DFT results

## Ru(acac)2(CO)$_2$* → Ru(acac)(CO)$_2$* + acac* (acac = acetylacetonate) on Ru(10-15) with a preadsorbed H layer of 8.9 per nm², 1.69 nm² cell, acac: acetylacetonate
optB88-vdW//rev-vdW-DF2 results
remark: the same calculation in rev-vdW-DF2 missed its lab check on clean surfaces' barriers; the barrier may be too high, as the path starts above the reactants' lowest state; the clean surface was searched harder than the layer; DFT didn't follow the whole path; it binds differently on the clean surface; the clean surface's value is doubtful
E$_{TS}$(covered) − E$_{TS}$(clean), both relative to the gas phase: 1.51 eV

## dissociation of adsorbed SiH$_3$CH$_3$ into adsorbed SiH$_2$CH$_3$ and adsorbed H on the Si-terminated (011) surface of IrSi (b < a < c setting) precovered with 7.6 Si per nm², 1.57 nm² cell
RPBE//rev-vdW-DF2 results
remark: the clean surface's value is doubtful
E$_{TS}$(covered) − E$_{TS}$(clean), both relative to the gas phase: 0.31 eV

## reaction Cu(dmap)2* → Cu(dmap)* + dmap* on Al-terminated θ-CuAl2(001) precovered with 2.7 C2H5 per nm², 1.83 nm² cell, dmap: 1-dimethylamino-2-propoxide
RPBE//rev-vdW-DF2 results
remark: the saddle has no imaginary mode on a rigid slab; the surface itself rearranges; the clean surface's value is doubtful
E$_{TS}$(covered) − E$_{TS}$(clean), both relative to the gas phase: 1.04 eV

## the reaction MoCp(CO)2(NO)* → Mo(cyclo[CCHCHCHCH])(CO)2(NO)* + H* on Mo(321) precovered with 10.8 NH per nm², 1.67 nm² cell
rev-vdW-DF2 results
remark: this method missed its lab check on clean surfaces' barriers; the barrier may be far too high, as the path may not begin at the reactant's lowest pose; it binds differently on the clean surface
E$_{TS}$(covered) − E$_{TS}$(clean), both relative to the gas phase: 4.73 eV

## the reaction Ir(EtCp)(chd)* → Ir(chd)* + (EtCp)* on Ir(211) precovered with 1.6 (EtCp) per nm², 1.82 nm² cell, chd: 1,3-cyclohexadiene
rev-vdW-DF2 results
remark: this method missed its lab check on clean surfaces' barriers; the barrier may be far too high, as the path may not begin at the reactant's lowest pose; it binds differently on the clean surface
E$_{TS}$(covered) − E$_{TS}$(clean), both relative to the gas phase: 2.64 eV

## the reaction SiH2Cl2* → SiHCl2* + H* on Si-terminated NbSi2(10-12) precovered with 7.8 CH3O per nm², 1.53 nm² cell
RPBE//rev-vdW-DF2 results
remark: the saddle has no imaginary mode on a rigid slab; the surface itself rearranges; the layer rearranges into a higher form than its reference, and a lower one may exist; it binds differently on the clean surface
E$_{TS}$(covered) − E$_{TS}$(clean), both relative to the gas phase: 2.89 eV

## surface reaction Al(CH$_3$CH(CH$_2$)CH$_3$)3* -> Al(CH$_3$CH(CH$_2$)CH$_3$)2* + CH$_3$CH(CH$_2$)CH$_3$* on Al$_3$Sc(111) terminated by both Al and Sc, precovered with 6.9 Cl per nm², 2.03 nm² cell
r²SCAN+rVV10//rev-vdW-DF2 results
remark: the same calculation in rev-vdW-DF2 missed its lab check on clean surfaces' barriers; the layer rearranges into a higher form than its reference, and a lower one may exist; it binds differently on the clean surface
E$_{TS}$(covered) − E$_{TS}$(clean), both relative to the gas phase: 1.37 eV

## reaction Ru(C6H6)(chd)* → Ru(cyclo[CH2CHCHCHCHCH])(C6H6)* + H* on Al-terminated RuAl(100) precovered with 1.9 CH3CH(CH2)CH3 per nm², 1.61 nm² cell, chd: 1,3-cyclohexadiene
RPBE//rev-vdW-DF2 results
remark: it binds differently on the clean surface
E$_{TS}$(covered) − E$_{TS}$(clean), both relative to the gas phase: 0.59 eV

## the reaction Ti(N(CH3)2)3(Cp)* → Ti(CH3NCH2)(N(CH3)2)2(Cp)* + H* on Si-terminated C54-TiSi2(111) precovered with 3.3 N(CH3)2 per nm², 1.82 nm² cell
optB88-vdW//rev-vdW-DF2 results
remark: the same calculation in rev-vdW-DF2 missed its lab check on clean surfaces' barriers; the surface itself rearranges; it binds differently on the clean surface
E$_{TS}$(covered) − E$_{TS}$(clean), both relative to the gas phase: 0.67 eV

## elementary step SiH$_3$N(CH$_3$)$_2$* → SiH$_2$N(CH$_3$)$_2$* + H* on the Si termination of NiSi$_2$(111) at 8.7 nm⁻² Cl precoverage, 1.15 nm² cell
rev-vdW-DF2 results
remark: this method missed its lab check on clean surfaces' barriers; the surface itself rearranges; the layer rearranges into a higher form than its reference, and a lower one may exist; it binds differently on the clean surface
E$_{TS}$(covered) − E$_{TS}$(clean), both relative to the gas phase: 1.61 eV

## elementary step Ta(CH$_3$)$_3$Cl$_2$* ⟶ Ta(CH$_3$)$_2$Cl$_2$* + CH$_3$* on TaSi$_2$(10-12) (Si termination) precovered with 6.5 CH$_3$/nm², 1.53 nm² cell
r²SCAN+rVV10//rev-vdW-DF2 results
remark: the same calculation in rev-vdW-DF2 missed its lab check on clean surfaces' barriers; the surface itself rearranges; the layer rearranges into a higher form than its reference, and a lower one may exist; it binds differently on the clean surface
E$_{TS}$(covered) − E$_{TS}$(clean), both relative to the gas phase: 1.69 eV

## the reaction Ni(iPr-amd)2* → Ni(iPr-amd)* + iPr-amd* on Al/Ni-terminated NiAl(110) precovered with 2.4 CH3 per nm², 1.64 nm² cell, iPr-amd: N,N'-diisopropylacetamidinate
r²SCAN+rVV10//rev-vdW-DF2 results
remark: the same calculation in rev-vdW-DF2 missed its lab check on clean surfaces' barriers; the clean surface was searched harder than the layer; only an estimate, as no saddle converged; it binds differently on the clean surface
E$_{TS}$(covered) − E$_{TS}$(clean), both relative to the gas phase: 0.10 eV

## SiHCl$_3$* → SiCl$_3$* + H* step on Ni-terminated δ-Ni$_2$Si(100), indexed with b < a < c, at an Si precoverage of 13.4 nm⁻², 1.05 nm² cell
optB88-vdW//rev-vdW-DF2 results
remark: the same calculation in rev-vdW-DF2 missed its lab check on clean surfaces' barriers; the surface itself rearranges; it binds differently on the clean surface
E$_{TS}$(covered) − E$_{TS}$(clean), both relative to the gas phase: 1.53 eV

## the reaction SiH4* → SiH3* + H* on Ni/Si-terminated NiSi(111) precovered with 1.9 dmap per nm², 1.54 nm² cell, dmap: 1-dimethylamino-2-propoxide
optB88-vdW//rev-vdW-DF2 results
remark: the same calculation in rev-vdW-DF2 missed its lab check on clean surfaces' barriers; the layer has a lower arrangement that the search missed; it binds differently on the clean surface; the clean surface's cell may differ in width; the clean surface's value is doubtful
E$_{TS}$(covered) − E$_{TS}$(clean), both relative to the gas phase: 0.06 eV

## reaction SiH3CH3* → CH3* + SiH3* on Si-terminated PtSi(011) (axes b < a < c) precovered with 15.8 Si per nm², 1.58 nm² cell
RPBE//rev-vdW-DF2 results
remark: the search may have missed a lower arrangement of the layer; it binds differently on the clean surface
E$_{TS}$(covered) − E$_{TS}$(clean), both relative to the gas phase: 0.42 eV

## reaction H$_2$* → 2 H* on Al-terminated Al$_3$Ta(110) precovered with 6.5 I per nm², 1.4 nm² cell
rev-vdW-DF2 results
remark: this method missed its lab check on clean surfaces' barriers; the layer has a lower arrangement that the search missed; the layer rearranges into a higher form than its reference, and a lower one may exist; the saddle is mainly another motion than the bond's breaking; it binds differently on the clean surface
E$_{TS}$(covered) − E$_{TS}$(clean), both relative to the gas phase: -0.18 eV

## the reaction Si2Cl6* → SiCl2SiCl3* + Cl* on Si-terminated tetragonal MoSi2(112) precovered with 4.8 I per nm², 1.24 nm² cell
rev-vdW-DF2 results
remark: this method missed its lab check on clean surfaces' barriers; the barrier may be too high, as the path starts above the reactants' lowest state; the surface itself rearranges; the layer rearranges into a higher form than its reference, and a lower one may exist; the clean surface's value is doubtful; it binds differently on the clean surface
E$_{TS}$(covered) − E$_{TS}$(clean), both relative to the gas phase: 1.77 eV

## SiH$_2$I$_2$(ad) → SiHI$_2$(ad) + H(ad) on RuSi(110) (CsCl prototype, Ru/Si-terminated) with CO precoverage 6.2 nm⁻², 0.97 nm² cell
RPBE//rev-vdW-DF2 results
remark: the clean surface's value is doubtful
E$_{TS}$(covered) − E$_{TS}$(clean), both relative to the gas phase: 1.75 eV

## formation of NH$_2$NH* and H* from N$_2$H$_4$* on the Rh(211) slab with Cp preadsorbed at a surface density of 1.7 nm⁻², 1.78 nm² cell
rev-vdW-DF2 results
remark: this method missed its lab check on clean surfaces' barriers; the search may have missed a lower arrangement of the layer; the clean surface's cell may differ in width
E$_{TS}$(covered) − E$_{TS}$(clean), both relative to the gas phase: 0.23 eV

## HCl* → Cl* + H* on RhAl(110) (Al/Rh-terminated) with 6.9 Cl/nm² preadsorbed, 1.01 nm² cell
rev-vdW-DF2 results
remark: this method missed its lab check on clean surfaces' barriers; the clean surface's value is doubtful
E$_{TS}$(covered) − E$_{TS}$(clean), both relative to the gas phase: 0.14 eV

## the reaction Si3H8* → SiH3SiH2* + SiH3* on Si-terminated CoSi2(111) precovered with 9.0 Cl per nm², 1.12 nm² cell
RPBE//rev-vdW-DF2 results
remark: the surface itself rearranges; may include a further rebuilding of the surface; only an estimate, as no saddle converged; it binds differently on the clean surface; the top lies below the separated reactants or products
E$_{TS}$(covered) − E$_{TS}$(clean), both relative to the gas phase: 1.80 eV

## Si$_2$H$_6$(ads) → SiH$_3$SiH$_2$(ads) + H(ads) on RhSi(011) (MnP structure, b < a < c), Si termination, Si precoverage 12.6 nm⁻², 1.58 nm² cell
r²SCAN+rVV10//rev-vdW-DF2 results
remark: the same calculation in rev-vdW-DF2 missed its lab check on clean surfaces' barriers; the search may have missed a lower arrangement of the layer; the clean surface was searched harder than the layer; it binds differently on the clean surface
E$_{TS}$(covered) − E$_{TS}$(clean), both relative to the gas phase: 0.89 eV

## transfer of one hydrogen atom from Si$_2$H$_6$* to the surface, leaving SiH$_3$SiH$_2$*, on Co/Si-terminated CoSi(100) with Si preadsorbed at an areal density of 13.7 nm⁻², 1.17 nm² cell
RPBE//rev-vdW-DF2 results
remark: it binds differently on the clean surface
E$_{TS}$(covered) − E$_{TS}$(clean), both relative to the gas phase: 1.88 eV

## elementary step SiH$_3$N(CH$_3$)$_2$* → SiH$_2$N(CH$_3$)$_2$* + H* on the Si termination of Mo$_3$Si(110) at 7.4 nm⁻² Br precoverage, 1.35 nm² cell
r²SCAN+rVV10//rev-vdW-DF2 results
remark: the same calculation in rev-vdW-DF2 missed its lab check on clean surfaces' barriers; getting through the layer probably has a higher barrier; it binds differently on the clean surface
E$_{TS}$(covered) − E$_{TS}$(clean), both relative to the gas phase: 2.72 eV